r²SCAN+rVV10//rev-vdW-DF2 gives the splitting of surface-bound HCHO into surface-bound HCO and one H adatom on Ru(0001) with C6H5C2H5 preadsorbed at an areal density of 1.3 nm⁻² (1.59 nm² cell, PhEt: ethylbenzene) (remark: the same calculation in rev-vdW-DF2 missed its lab check on clean surfaces' barriers; the clean surface's cell may differ in width) an energy of the transition state less that on the clean surface, both relative to the gas of -0.04 eV.

optB88-vdW//rev-vdW-DF2 predicts that Rh(CH₂CHCH₂)(CO)₂(ads) → Rh(CH₂CHCH)(CO)₂(ads) + H(ads) on Rh(211) at an O precoverage of 7.5 nm⁻² (slab cell with a surface area of 1.07 nm²) (remark: the same calculation in rev-vdW-DF2 missed its lab check on clean surfaces' barriers; the layer rearranges into a higher form than its reference, and a lower one may exist; it binds differently on the clean surface) has an energy of the transition state less that on the clean surface, both relative to the gas of 2.10 eV.

optB88-vdW//rev-vdW-DF2 gives *H₂O₂ → *OOH + *H on CH₂CHCHCH₂*-precovered Mo(110), 1.8 CH₂CHCHCH₂* nm⁻² (slab cell with a surface area of 1.12 nm²) (remark: the same calculation in rev-vdW-DF2 missed its lab check on clean surfaces' barriers; the layer has a lower arrangement that the search missed; only an estimate, as no saddle converged; a reactant or product has no intact minimum; the clean surface's value is doubtful) an energy of the transition state less that on the clean surface, both relative to the gas of 0.31 eV.

optB88-vdW//rev-vdW-DF2 gives the reaction Ir(hfac)(CO)2* + O* → Ir(CF3C(O)CC(CF3)O)(CO)2* + OH* on Ir(111) precovered with 5.0 O per nm² (1.61 nm² cell, hfac: hexafluoroacetylacetonate) (remark: the same calculation in rev-vdW-DF2 missed its lab check on clean surfaces' barriers; the clean surface's cell may differ in width) an energy of the transition state less that on the clean surface, both relative to the gas of 1.11 eV.